* SrRuO3 (space group P63/mmc): r2SCAN interband part of Im ε(ω) at a photon energy of 0.5 eV 13, interband part of Im ε(ω) at a photon energy of 0.75 eV 11, interband part of Im ε(ω) at a photon energy of 1 eV 10, interband part of Im ε(ω) at a photon energy of 1.25 eV 7.1, interband part of Im ε(ω) at a photon energy of 1.5 eV 8.5, interband part of Im ε(ω) at a photon energy of 2 eV 2.0
* Mg8NiAu2 (space group C2/m): r2SCAN interband part of Im ε(ω) at a photon energy of 0.5 eV 92, interband part of Im ε(ω) at a photon energy of 0.75 eV 44, interband part of Im ε(ω) at a photon energy of 1 eV 32, interband part of Im ε(ω) at a photon energy of 1.25 eV 20, interband part of Im ε(ω) at a photon energy of 1.5 eV 23, interband part of Im ε(ω) at a photon energy of 2 eV 21
* NiZr6N4 (space group Cmcm): r2SCAN interband part of Im ε(ω) at a photon energy of 3 eV 8.4, interband part of Im ε(ω) at a photon energy of 5 eV 7.2
* Y5TaN6 (space group C2/m): r2SCAN interband part of Im ε(ω) at a photon energy of 0.5 eV 27, interband part of Im ε(ω) at a photon energy of 0.75 eV 9.0, interband part of Im ε(ω) at a photon energy of 1 eV 3.7, interband part of Im ε(ω) at a photon energy of 1.25 eV 2.0, interband part of Im ε(ω) at a photon energy of 1.5 eV 1.3, interband part of Im ε(ω) at a photon energy of 2 eV 0.81
* BaPt2Sb2 (space group C2/m): r²SCAN+rVV10 interband part of Im ε(ω) at a photon energy of 0.5 eV 32, interband part of Im ε(ω) at a photon energy of 0.75 eV 22, interband part of Im ε(ω) at a photon energy of 1 eV 21, interband part of Im ε(ω) at a photon energy of 1.25 eV 20, interband part of Im ε(ω) at a photon energy of 1.5 eV 18, interband part of Im ε(ω) at a photon energy of 2 eV 13
* YInSn2 (space group I4/mmm): r2SCAN interband part of Im ε(ω) at a photon energy of 0.5 eV 67, interband part of Im ε(ω) at a photon energy of 0.75 eV 54, interband part of Im ε(ω) at a photon energy of 1 eV 51, interband part of Im ε(ω) at a photon energy of 1.25 eV 47, interband part of Im ε(ω) at a photon energy of 1.5 eV 41, interband part of Im ε(ω) at a photon energy of 2 eV 39
* Zr6CO (space group P-31c): r2SCAN interband part of Im ε(ω) at a photon energy of 3 eV 12, interband part of Im ε(ω) at a photon energy of 5 eV 8.6
* TbCuIn (space group P-62m): r2SCAN interband part of Im ε(ω) at a photon energy of 0.5 eV 30, interband part of Im ε(ω) at a photon energy of 0.75 eV 43, interband part of Im ε(ω) at a photon energy of 1 eV 34, interband part of Im ε(ω) at a photon energy of 1.25 eV 30, interband part of Im ε(ω) at a photon energy of 1.5 eV 29, interband part of Im ε(ω) at a photon energy of 2 eV 17